First-principles data

RPBE-D3//r2SCAN+rVV10 predicts that N2H4 adsorbed at the bare (0001) face of α-Al2O3 (adsorbed as the whole molecule, 0.73 per square nanometre) has an adsorption energy, negative when adsorption is favourable of -1.82 eV.
optB88-vdW//rev-vdW-DF2 gives the reaction Mo((CH3)3CN)2(N(CH3)2)* → Mo((CH3)3CN)(N(CH3)2)* + (CH3)3CN* on Mo/N-terminated β-Mo2N(001) (remark: this method puts whole depositions too far uphill; the program warned about an electronic state) a ΔE_r (each adsorbed species calculated separately) of 0.01 eV.
rev-vdW-DF2 predicts that atomic Cl adsorbed on clean W(110) (coverage of 0.88 nm⁻²) (remark: the same calculation in r2SCAN+rVV10 missed its lab check) has an adsorption energy, negative when adsorption is favourable of -4.26 eV and a ΔE_ads relative to ½ Cl2(g) of -2.85 eV.
scalar-relativistic PBE0 gives an isolated neutral Mn–Hg atom pair (ΔE = E_pair − ΣE_atom, lowest electronic state identified) (remark: not checked against measurements) an interaction energy at a separation of 0.3 Å of 10965.8 eV, an interaction energy at a separation of 0.35 Å of 7264.7 eV, an interaction energy at a separation of 0.4 Å of 4937.7 eV, an interaction energy at a separation of 0.45 Å of 3475.8 eV, an interaction energy at a separation of 0.5 Å of 2516.0 eV and an interaction energy at a separation of 0.6 Å of 1369.7 eV.
transition-state theory on r2SCAN+rVV10 gives the reaction [C5H7O2]* + RuCpEt(CO)2 → [C5H7O2]Ru(C5H5)Et(CO)* + CO (RuCpEt(CO)2 = dicarbonyl(cyclopentadienyl)(ethyl)ruthenium) at a full inhibitor layer of acetylacetone (enol) (bound by Hacac → C5H7O2* + ½ H2; 2.5 per nm²), less one molecule per cell, on clean ruthenium (0001) surface (cell footprint 1.57 nm², gas pressure set to 10 Pa) (remark: not checked against measurements; from a constrained structure, not a true saddle; with estimated vibrations) a log10 of the forward prefactor in s⁻¹ at 250 °C, with the adsorbed state as the initial state of 11.0 and a log10 of the forward rate constant from the adsorbed state (s⁻¹) at 250 °C of 2.6.
rev-vdW-DF2 gives the transition state for diffusion of O into the Al-terminated Al3Ti(110) surface (the most weakly bound atom of an adsorbed layer of 5.7 O atoms/nm² (4 per cell), with the others left on the surface, between its most stable site on the surface and that up to 2.15 Å deep) (remark: the saddle leads to a state with another adatom moved) a vibrational wavenumber of O in the frozen host (lower of two modes normal to the path) of 376 cm⁻¹ and an O vib. freq. (fixed host, higher of 2 modes ⊥ to path) of 595 cm⁻¹.
harmonic transition-state theory on RPBE//rev-vdW-DF2 predicts that the reaction RhCl(PF3)2* + AlCl2* → Rh(PF3)2* + AlCl3* on the Al/Rh-terminated RhAl(110) surface has a 300 °C reverse rate constant per site at unit coverages, log10(k/s⁻¹) of 5.8.
LAK ΔSCF on r2SCAN geometries gives a Ga atom (neighbours O at 1.84, 1.84 and 1.94 Å; H at 1.54 Å; nearest metal Ga at 3.04 Å; 1.54 Å from the defect) at an O vacancy holding two H (charge 0; as two H on metals; the missing O was bonded to 2 In and 1 Ga; nearest metals In at 2.0 Å, Ga at 2.0 Å, In at 2.9 Å, Ga at 3.6 Å and Ga at 3.9 Å) in InGaZnO4 with an amorphous structure (remark: not checked against measurements; a learned potential made the glass; includes a lasting rearrangement of the glass) a Ga 2p BE shift vs. mean Ga BE of the defect-free film of -0.31 eV.
RPBE//rev-vdW-DF2 gives Ta2N [P-31m] (remark: not checked against measurements) a Gibbs energy of formation, harmonic approximation, 200 °C, N2 pressure 1 bar, from solid Ta of -0.614 eV atom⁻¹, a Gibbs energy of formation, harmonic approximation, 300 °C, N2 pressure 1 bar, from solid Ta of -0.579 eV atom⁻¹ and a Gibbs energy of formation, harmonic approximation, 400 °C, N2 pressure 1 bar, from solid Ta of -0.544 eV atom⁻¹.
HSE06 predicts that tetragonal intermetallic LiAg [I41/amd] (structure optimized with r2SCAN) (remark: the lattice has imaginary phonons at 295 K in one or more functionals) has a specific Sharvin conductance, (001) plane of 0.734 ×10¹⁵ S/m², a specific Sharvin conductance, (100) plane of 0.686 ×10¹⁵ S/m², a specific Sharvin conductance, (110) plane of 0.731 ×10¹⁵ S/m², a specific Sharvin conductance, (101) plane of 0.718 ×10¹⁵ S/m² and a specific Sharvin conductance, (111) plane of 0.702 ×10¹⁵ S/m².
r2SCAN+rVV10 gives free-standing monolayer 1H-MoS2 with a 21.8°, S-S-bonded 5-7 tilt boundary and one adsorbed Au atom (remark: this method missed its lab check) a maximum binding energy over all sites, relative to the free atom (positive = bound) of 1.91 eV, a transition-state energy for penetration relative to the free atom of -0.74 eV, an energy relative to bulk Au at its deepest site of 1.90 eV, an energy change on moving one Au atom from the bulk to the transition state for crossing the sheet of 3.07 eV, a most favorable site energy, adatom on the perfect sheet as reference of -0.87 eV and an E_TS for penetration vs. adatom on the pristine sheet of 0.30 eV.
rev-vdW-DF2 gives the elementary step NH2(ads) + O(ads) → NH(ads) + OH(ads) on the Si-terminated (111) surface of NiSi2 (remark: not checked against measurements) a ΔE_r (each adsorbed species calculated separately) of 0.09 eV.
optB88-vdW//r2SCAN+rVV10 predicts that SiH4 adsorbed on clean copper (111) surface (0.88 nm² supercell) (remark: not checked against measurements) has a non-dissociative adsorption energy (negative if bound) of -0.08 eV.
r2SCAN+rVV10 gives Ta on W's site in free-standing monolayer 2H-WS2 (remark: a lower bound, as the guest's own compounds aren't counted; not checked against measurements) an E^f(q = 0) at the W-rich limit, Ta chemical potential set by bulk bcc Ta of -0.57 eV and an E^f(q = 0) at the S-rich limit, Ta chemical potential set by bulk bcc Ta of -3.12 eV.
ωB97M-V/SMD//B3LYP-D4 with no outer waters gives [Ga(C3H6NO3)(H2O)4]2+ (solvent: water) (octahedral, singlet, ligand bound by 1 amine N and 1 carboxyl O, protonated at alcohol O; ligand, in any protonation state: L-serinate) an E(HOMO) of -10.556 eV, an E_LUMO (possibly a diffuse state) of 0.267 eV, a gas-to-solution transfer energy (continuum solvent model) of -1036.2 kJ/mol and a dipole moment about the center of mass of 22.26 D.
HSE06 on r2SCAN+rVV10 geometries predicts that the 180° domain wall on (010) in polar orthorhombic (Pca21) Hf0.5Zr0.5O2 (with the tetragonal pattern reversed and the polar layers in register, which is locally Pbca, cations ordered in planes that alternate along a) (remark: not checked against measurements) has a calculated E_gap (of a single domain, on the supercell's k-mesh) of 5.7 eV, a calculated E_gap (with the walls, on the supercell's k-mesh) of 5.6 eV, an E_VBM − E_VBM(single domain) of -0.01 eV and an E_c − E_c(single domain) of -0.12 eV.